r2SCAN predicts that skutterudite As12Os4Th has a rms displacement along one axis at 0 K (Th) of 0.038 Å, a rms displacement along one axis at 0 K (Os) of 0.025 Å and a rms displacement along one axis at 0 K (As) of 0.035 Å.
r2SCAN gives SrSO3 (strontium sulfite) (space group #11) a rms displacement along one axis at 0 K (Sr) of 0.042 Å, a rms displacement along one axis at 0 K (S) of 0.045 Å and a rms displacement along one axis at 0 K (O) of 0.063 Å.
r2SCAN predicts that thorite (thorium orthosilicate) has a rms displacement along one axis at 0 K (Th) of 0.026 Å, a rms displacement along one axis at 0 K (Si) of 0.039 Å and a rms displacement along one axis at 0 K (O) of 0.057 Å.
r2SCAN gives Na2UO4 (sodium monouranate) (space group #55) a rms displacement along one axis at 0 K (Na) of 0.066 Å, a rms displacement along one axis at 0 K (U) of 0.028 Å and a rms displacement along one axis at 0 K (O) of 0.061 Å.
r2SCAN+rVV10 gives PS2ScSe2 (space group #2) a rms displacement along one axis at 0 K (Sc) of 0.050 Å, a rms displacement along one axis at 0 K (P) of 0.049 Å, a rms displacement along one axis at 0 K (Se) of 0.046 Å and a rms displacement along one axis at 0 K (S) of 0.057 Å.
r2SCAN gives Ba4LaO12Ru3 (space group #12) a rms displacement along one axis at 0 K (Ba) of 0.040 Å, a rms displacement along one axis at 0 K (La) of 0.032 Å, a rms displacement along one axis at 0 K (Ru) of 0.032 Å and a rms displacement along one axis at 0 K (O) of 0.064 Å.
r2SCAN gives Ba2La2ZnW2O12 (space group R-3) a rms displacement along one axis at 0 K (Ba) of 0.038 Å, a rms displacement along one axis at 0 K (La) of 0.034 Å, a rms displacement along one axis at 0 K (Zn) of 0.041 Å, a rms displacement along one axis at 0 K (W) of 0.027 Å and a rms displacement along one axis at 0 K (O) of 0.060 Å.
r2SCAN predicts that BaCuS3Sc (space group #63) has a rms displacement along one axis at 0 K (Ba) of 0.040 Å, a rms displacement along one axis at 0 K (Cu) of 0.050 Å, a rms displacement along one axis at 0 K (Sc) of 0.047 Å and a rms displacement along one axis at 0 K (S) of 0.050 Å.
r2SCAN gives AsLaP4 (space group #11) a rms displacement along one axis at 0 K (La) of 0.038 Å, a rms displacement along one axis at 0 K (As) of 0.045 Å and a rms displacement along one axis at 0 K (P) of 0.051 Å.
r2SCAN+rVV10 predicts that CdHgS2 (space group #122) has a rms displacement along one axis at 0 K (Hg) of 0.049 Å, a rms displacement along one axis at 0 K (Cd) of 0.048 Å and a rms displacement along one axis at 0 K (S) of 0.054 Å.
r2SCAN gives hexagonal potassium fluorogermanate (space group #186) a rms displacement along one axis at 0 K (K) of 0.064 Å, a rms displacement along one axis at 0 K (Ge) of 0.042 Å and a rms displacement along one axis at 0 K (F) of 0.071 Å.
r2SCAN+rVV10 gives CsLuS2 (space group P63/mmc) a rms displacement along one axis at 0 K (Cs) of 0.044 Å, a rms displacement along one axis at 0 K (Lu) of 0.034 Å and a rms displacement along one axis at 0 K (S) of 0.051 Å.
r2SCAN gives Sr6GaN5 (space group P63/mcm) a rms displacement along one axis at 0 K (Sr) of 0.042 Å, a rms displacement along one axis at 0 K (Ga) of 0.039 Å and a rms displacement along one axis at 0 K (N) of 0.065 Å.
r2SCAN gives BaLa2O4 (space group #62) a rms displacement along one axis at 0 K (Ba) of 0.038 Å, a rms displacement along one axis at 0 K (La) of 0.033 Å and a rms displacement along one axis at 0 K (O) of 0.065 Å.
r2SCAN+rVV10 predicts that K3Pb2PaS6 (space group C2/m) has a rms displacement along one axis at 0 K (K) of 0.063 Å, a rms displacement along one axis at 0 K (Pb) of 0.039 Å, a rms displacement along one axis at 0 K (Pa) of 0.031 Å and a rms displacement along one axis at 0 K (S) of 0.056 Å.
r2SCAN+U predicts that Co2F7K3 (space group #5) has a rms displacement along one axis at 0 K (K) of 0.060 Å, a rms displacement along one axis at 0 K (Co) of 0.040 Å and a rms displacement along one axis at 0 K (F) of 0.070 Å.
r2SCAN gives O11P2W2 (space group #62) a rms displacement along one axis at 0 K (W) of 0.028 Å, a rms displacement along one axis at 0 K (P) of 0.039 Å and a rms displacement along one axis at 0 K (O) of 0.059 Å.
r2SCAN+U predicts that orthorhombic erbium cobaltite has a rms displacement along one axis at 0 K (Er) of 0.029 Å, a rms displacement along one axis at 0 K (Co) of 0.032 Å and a rms displacement along one axis at 0 K (O) of 0.051 Å.
r2SCAN+rVV10 gives P2Sr2Zn (space group #36) a rms displacement along one axis at 0 K (Sr) of 0.043 Å, a rms displacement along one axis at 0 K (Zn) of 0.051 Å and a rms displacement along one axis at 0 K (P) of 0.052 Å.
r2SCAN predicts that CaP2Si (space group #92) has a rms displacement along one axis at 0 K (Ca) of 0.056 Å, a rms displacement along one axis at 0 K (Si) of 0.049 Å and a rms displacement along one axis at 0 K (P) of 0.052 Å.
r2SCAN predicts that OPSmZn (space group #166) has a rms displacement along one axis at 0 K (Sm) of 0.031 Å, a rms displacement along one axis at 0 K (Zn) of 0.046 Å, a rms displacement along one axis at 0 K (P) of 0.047 Å and a rms displacement along one axis at 0 K (O) of 0.055 Å.
r2SCAN gives Ca2FN2 (space group #15) a rms displacement along one axis at 0 K (Ca) of 0.048 Å, a rms displacement along one axis at 0 K (N) of 0.059 Å and a rms displacement along one axis at 0 K (F) of 0.067 Å.
r2SCAN+rVV10 gives NbOCl3 (niobium(V) oxychloride) (space group #113) a rms displacement along one axis at 0 K (Nb) of 0.041 Å, a rms displacement along one axis at 0 K (O) of 0.065 Å and a rms displacement along one axis at 0 K (Cl) of 0.063 Å.
r2SCAN gives double perovskite IrNaO6Sm2 a rms displacement along one axis at 0 K (Na) of 0.055 Å, a rms displacement along one axis at 0 K (Sm) of 0.033 Å, a rms displacement along one axis at 0 K (Ir) of 0.026 Å and a rms displacement along one axis at 0 K (O) of 0.057 Å.
r2SCAN gives Pt2Mo-type Ni2V (space group #71) a rms displacement along one axis at 0 K (V) of 0.041 Å and a rms displacement along one axis at 0 K (Ni) of 0.039 Å.
r2SCAN predicts that In3Ru (space group #136) has a rms displacement along one axis at 0 K (Ru) of 0.033 Å and a rms displacement along one axis at 0 K (In) of 0.040 Å.
r2SCAN gives BaGeOF4 (space group Pbcm) a rms displacement along one axis at 0 K (Ba) of 0.038 Å, a rms displacement along one axis at 0 K (Ge) of 0.035 Å, a rms displacement along one axis at 0 K (O) of 0.055 Å and a rms displacement along one axis at 0 K (F) of 0.063 Å.
r2SCAN gives o-hafnia (space group #29) a rms displacement along one axis at 0 K (Hf) of 0.026 Å and a rms displacement along one axis at 0 K (O) of 0.051 Å.
r2SCAN predicts that MgSSeZn (space group #160) has a rms displacement along one axis at 0 K (Mg) of 0.060 Å, a rms displacement along one axis at 0 K (Zn) of 0.049 Å, a rms displacement along one axis at 0 K (Se) of 0.043 Å and a rms displacement along one axis at 0 K (S) of 0.053 Å.
r2SCAN+U predicts that MnO8P2Zn2 (space group #14) has a rms displacement along one axis at 0 K (Zn) of 0.045 Å, a rms displacement along one axis at 0 K (Mn) of 0.046 Å, a rms displacement along one axis at 0 K (P) of 0.041 Å and a rms displacement along one axis at 0 K (O) of 0.060 Å.
r2SCAN gives YPt2B2C (space group I4/mmm) a rms displacement along one axis at 0 K (Y) of 0.041 Å, a rms displacement along one axis at 0 K (Pt) of 0.030 Å, a rms displacement along one axis at 0 K (B) of 0.062 Å and a rms displacement along one axis at 0 K (C) of 0.060 Å.
r2SCAN predicts that Mg2O6SbV (space group #146) has a rms displacement along one axis at 0 K (Mg) of 0.049 Å, a rms displacement along one axis at 0 K (V) of 0.037 Å, a rms displacement along one axis at 0 K (Sb) of 0.028 Å and a rms displacement along one axis at 0 K (O) of 0.052 Å.